Within HSE06 on r2SCAN geometries, an O atom (bonded to 3 In and 1 Zn; 3.19 Å from the defect) at an O vacancy holding one H (charge +1; as H on metal; the missing O was bonded to 2 In and 2 Zn; nearest metals Zn at 2.0 Å, In at 2.1 Å, Zn at 2.1 Å, In at 2.5 Å and Zn at 2.9 Å) in amorphous In-Zn oxide (In:Zn = 1:2) (remark: such values missed their lab check; a learned potential made the glass) is found to have a C_Q (e²qQ/h) of ¹⁷O of -3.62 MHz.